Simulation summary

According to DFT (r2SCAN), Sn$_3$GeS$_6$SeTe (space group Cm) has a mixing enthalpy with respect to R3m Sn$_4$S$_6$SeTe and R3m Ge$_4$S$_6$SeTe of 8.098 meV/atom.